DFT results

gaseous IF⁻, doublet, anion of: iodine monofluoride
functional: ωB97X-D3(BJ)
iodine–fluorine distance: 2.353 Å

gaseous IF⁺, doublet, cation of: iodine monofluoride
functional: ωB97X-D3(BJ)
iodine–fluorine distance: 1.831 Å

gaseous IF2, name: iodine difluoride
functional: ωB97X-D3(BJ)
central atom–ligand distance d(I–F): 1.960 Å
F–I–F valence angle: 160 deg

gaseous IF4⁻, singlet, anion of: iodine tetrafluoride
functional: ωB97X-D3(BJ)
central atom–ligand distance d(I–F): 2.017 Å
minimum F-I-F angle: 90 deg
θ$_{max}$(F–I–F): 180 deg